DFT results

vacant O site near the interface of (001)-oriented monoclinic HfO₂ on amorphous SiO₂, interface 2, 1.7 Å deep in monoclinic HfO₂, 3 bonds to Hf by TASK (remark: one site in one model; the same calculation in HSE06 missed its lab check) -> (+1/0) charge transition level above the VBM of monoclinic HfO₂ 3.82 eV, (0/-2) charge transition level above the VBM of monoclinic HfO₂ 5.22 eV